{"compound": "NbTaSr2N2O4", "space_group": "#79", "method": "TPSS", "remark": "doubtful: the pseudopotential, basis or grid may have caused an error", "atomic volume [A^3/atom]": 13.5}
{"compound": "CuZnAs", "space_group": "P-3m1", "method": "r2SCAN meta-GGA", "a [angstrom]": 4.027, "cell parameter along the c axis [angstrom]": 7.225, "crystal density [g/cm3]": 6.672, "average nearest-neighbor distance ⟨dNN⟩ [angstrom]": 2.447, "minimum interatomic distance [angstrom]": 2.414}